Q: What does r2SCAN molecular dynamics give for one impact of a neutral 25 eV He atom on pristine W(100) (normal incidence, impact parameters 1.21 and 1.58 Å to two top-layer W atoms, slab at 0 K, depth measured from the topmost host atom, positive inward) (remark: one trajectory, not a mean)?
A: The kinetic energy of the projectile (at 0.4 fs) is 24.95 eV, the kinetic energy of the projectile (at 2.3 fs) is 24.81 eV, the kinetic energy of the projectile (at 4.1 fs) is 24.44 eV, the kinetic energy of the projectile (at 6 fs) is 23.37 eV, the kinetic energy of the projectile (at 8 fs) is 19.06 eV and the kinetic energy of the projectile (at 10.3 fs) is 15.04 eV.

Task: estimate the r2SCAN molecular dynamics result for one impact of a neutral 5 eV F atom on monolayer of MoS2 (incident along the normal, aimed at a point 0.1 Å from the highest Mo atom, on a line that passes 1.77 Å from S at the top and 1.80 Å from S at the top, slab at 0 K, depths below the host's highest atom, negative above it) (remark: one trajectory, not a mean).
Answer: kinetic energy of the projectile (at 106.8 fs) 0.32 eV, kinetic energy of the projectile (at 251.5 fs) 0.09 eV, kinetic energy of the projectile (at 390.4 fs) 0.48 eV, kinetic energy of the projectile (at 517.7 fs) 0.80 eV and kinetic energy of the projectile (at 661.4 fs) 0.25 eV

Task: estimate the r2SCAN molecular dynamics result for one impact of a neutral 50 eV Ar atom on bare Cu(111) (incident along the normal, on a line that passes 1.39 Å from Cu at the top and 1.43 Å from Cu at the top, slab at 0 K, depths below the host's highest atom, negative above it) (remark: one trajectory, not a mean).
Answer: kinetic energy of the projectile (at 29.2 fs) 16.58 eV, kinetic energy of the projectile (at 38.8 fs) 1.74 eV, kinetic energy of the projectile (at 70.4 fs) 1.71 eV, kinetic energy of the projectile (at 108.5 fs) 2.74 eV, kinetic energy of the projectile (at 126.2 fs) 2.90 eV and kinetic energy of the projectile (at 160.7 fs) 2.93 eV

Q: What does r2SCAN molecular dynamics give for one impact of a neutral 25 eV Kr atom on amorphous SiO2 slab bearing 1.4 free OH groups per square nanometer (perpendicular impact on a slab at 0 K, lateral offsets of 0.34 Å from O lying 0.6 Å below the uppermost host atom and 1.46 Å from Si lying 1.2 Å below it, depth negative above that atom) (remark: the total energy wasn't well conserved; one trajectory, not a mean; a learned potential made the glass)?
A: The kinetic energy of the projectile (at 1.3 fs) is 25.02 eV, the kinetic energy of the projectile (at 10.3 fs) is 24.81 eV, the kinetic energy of the projectile (at 19.3 fs) is 22.80 eV, the kinetic energy of the projectile (at 28.3 fs) is 15.56 eV, the kinetic energy of the projectile (at 29.8 fs) is 14.22 eV and the kinetic energy of the projectile (at 43.2 fs) is 7.71 eV.

Task: estimate the r2SCAN molecular dynamics result for one impact of a neutral 25 eV Xe atom on Si(100)-(2×1), with one F on each dimer atom (incident along the normal, on a line that passes 1.31 Å from Si 2.5 Å below the top and 0.63 Å from Si 3.9 Å below the top, slab at 0 K, depths below the host's highest atom, negative above it) (remark: one trajectory, not a mean).
Answer: kinetic energy of the projectile (at 675.1 fs) 0.01 eV